Simulation summary

Formula & Case & Method & Remark & Average bond length in cation layer 1 from the surface (averaged over both surfaces) [Å] & Average bond length in cation layer 2 from the surface (averaged over both surfaces) [Å] & Average bond length in cation layer 3 from the surface (averaged over both surfaces) [Å] \\
\hline
substrate-free HfO$_2$ film 6 cation layers thick, cut parallel to the (110) plane of the tetragonal P42/nmc crystal & orientation referred to a 3.6 Å × 3.6 Å × 5.2 Å cell, in-plane strain ε$_{xx}$ = ε$_{yy}$ = -1.5%, uncovered faces & r2SCAN+rVV10 & not checked against measurements; it may have no barrier to the lower form; only metastable & 2.059 & 2.131 & 2.140 \\